We ran transition-state theory on r2SCAN+rVV10 on HfCl4 adsorbed on a full inhibitor layer of 1,2,4-triazole (bound by triazole + NH2* → C2H2N3* + NH3; 3.4 per nm²), less one molecule per cell, on amorphous Si3N4 with 4.3 NH2 and 4.3 NH per nm² (1.16 nm² cell) (remark: not checked against measurements; one patch of a glass that a learned potential made; the slab has a lower form; with estimated vibrations) and found that its Arrhenius activation energy for molecular desorption (250 °C) is 2.06 eV, its log10 of the prefactor of molecular desorption in s⁻¹ at 250 °C is 16.8, its log10 of the rate coefficient for molecular desorption in s⁻¹ at 150 °C is -7.7, its log10 of the rate coefficient for molecular desorption in s⁻¹ at 250 °C is -3.0 and its log10 of the rate coefficient for molecular desorption in s⁻¹ at 350 °C is 0.2.

When Mo(CO)6 adsorbed on a full inhibitor layer of butyltrihydroxysilane (bound by Si(nBu)(OH)3 + H* → SiC4H11O2* + H2O; 2.8 per nm²) on a-SiO₂ with an OH site density of 4.1 sites/nm² (1.45 nm² cell) is calculated with transition-state theory on r2SCAN+rVV10 (remark: not checked against measurements; one patch of a glass that a learned potential made; the slab has a lower form; with estimated vibrations), the Arrhenius activation energy for molecular desorption (250 °C) is 0.56 eV, the log10 of the prefactor of molecular desorption in s⁻¹ at 250 °C is 16.4, the log10 of the rate coefficient for molecular desorption in s⁻¹ at 150 °C is 9.8, the log10 of the rate coefficient for molecular desorption in s⁻¹ at 250 °C is 11.1 and the log10 of the rate coefficient for molecular desorption in s⁻¹ at 350 °C is 11.9.

When tris(dimethylamino)silane adsorbed on clean Ru(0001) surface (1.01 nm² cell) is calculated with transition-state theory on optB88-vdW//r2SCAN+rVV10 (remark: not checked against measurements), the Arrhenius activation energy for molecular desorption (250 °C) is 1.52 eV, the log10 of the rate coefficient for molecular desorption in s⁻¹ at 150 °C is 3.5, the log10 of the rate coefficient for molecular desorption in s⁻¹ at 250 °C is 7.0, the log10 of the rate coefficient for molecular desorption in s⁻¹ at 350 °C is 9.3 and the log10 of the rate coefficient for molecular desorption in s⁻¹ at 450 °C is 11.0.

We ran transition-state theory on optB88-vdW//r2SCAN+rVV10 on HfCl4 adsorbed on a full inhibitor layer of (dimethylamino)dimethyl(octyl)silane (bound by SiMe2(nOct)(NMe2) → SiC12H28N* + ½ H2; 1.3 per nm²), less one molecule per cell, on clean Cu(111) surface (1.48 nm² cell) (remark: not checked against measurements; with estimated vibrations) and found that its Arrhenius activation energy for molecular desorption (250 °C) is 1.30 eV, its log10 of the rate coefficient for molecular desorption in s⁻¹ at 150 °C is 1.4, its log10 of the rate coefficient for molecular desorption in s⁻¹ at 250 °C is 4.3 and its log10 of the rate coefficient for molecular desorption in s⁻¹ at 350 °C is 6.3.

When MoO2Cl2 adsorbed on a full inhibitor layer of phenol (bound by phenol + OH* → C6H5O* + H2O; 3.6 per nm²) on a-Al₂O₃ with an OH site density of 7.2 sites/nm² (1.11 nm² cell) is calculated with transition-state theory on optB88-vdW//r2SCAN+rVV10 (remark: not checked against measurements; one patch of a glass that a learned potential made; the slab has a lower form; with estimated vibrations), the Arrhenius activation energy for molecular desorption (400 °C) is 0.54 eV, the log10 of the rate coefficient for molecular desorption in s⁻¹ at 250 °C is 11.2, the log10 of the rate coefficient for molecular desorption in s⁻¹ at 400 °C is 12.4 and the log10 of the rate coefficient for molecular desorption in s⁻¹ at 550 °C is 13.1.

We ran transition-state theory on r2SCAN+rVV10 on Mo(C6H6)2 adsorbed on TiN(100) (clean surface) (1.16 nm² cell) (remark: not checked against measurements; a structure isn't fully relaxed) and found that its Arrhenius activation energy for molecular desorption (250 °C) is 0.81 eV, its log10 of the prefactor of molecular desorption in s⁻¹ at 250 °C is 16.1, its log10 of the rate coefficient for molecular desorption in s⁻¹ at 150 °C is 6.4, its log10 of the rate coefficient for molecular desorption in s⁻¹ at 250 °C is 8.3, its log10 of the rate coefficient for molecular desorption in s⁻¹ at 350 °C is 9.5 and its log10 of the rate coefficient for molecular desorption in s⁻¹ at 450 °C is 10.4.

When H2O adsorbed on a full inhibitor layer of bis(dimethylamino)dimethylsilane (bound by SiMe2(NMe2)2 + H* → SiC4H12N* + C2H7N; 1.7 per nm²) on a-HfO₂ with an OH site density of 6.7 sites/nm² (1.19 nm² cell) is calculated with transition-state theory on ωB97M-V//r2SCAN+rVV10 (remark: r2SCAN+rVV10 missed its lab check on layers' densities and losses; one patch of a glass that a learned potential made), the Arrhenius activation energy for molecular desorption (250 °C) is 0.48 eV, the log10 of the rate coefficient for molecular desorption in s⁻¹ at 150 °C is 10.0, the log10 of the rate coefficient for molecular desorption in s⁻¹ at 250 °C is 11.1, the log10 of the rate coefficient for molecular desorption in s⁻¹ at 350 °C is 11.8 and the log10 of the rate coefficient for molecular desorption in s⁻¹ at 450 °C is 12.3.

When HfI4 adsorbed on a full inhibitor layer of butylphosphonic acid (bound by BuPO3H2 → PC4H10O3* + ½ H2; 5.4 per nm²) on clean W(110) surface (1.48 nm² cell) is calculated with transition-state theory on optB88-vdW//r2SCAN+rVV10 (remark: not checked against measurements; with estimated vibrations), the Arrhenius activation energy for molecular desorption (250 °C) is 0.67 eV, the log10 of the rate coefficient for molecular desorption in s⁻¹ at 150 °C is 9.8, the log10 of the rate coefficient for molecular desorption in s⁻¹ at 250 °C is 11.3 and the log10 of the rate coefficient for molecular desorption in s⁻¹ at 350 °C is 12.3.

When diethyl sulfide adsorbed on clean Mo(110) surface (1.12 nm² cell) is calculated with transition-state theory on rev-vdW-DF2//r2SCAN+rVV10 (remark: this method missed its lab check on desorption), the Arrhenius activation energy for molecular desorption (250 °C) is 2.05 eV, the log10 of the rate coefficient for molecular desorption in s⁻¹ at 150 °C is -7.2, the log10 of the rate coefficient for molecular desorption in s⁻¹ at 250 °C is -2.5, the log10 of the rate coefficient for molecular desorption in s⁻¹ at 350 °C is 0.7 and the log10 of the rate coefficient for molecular desorption in s⁻¹ at 450 °C is 2.9.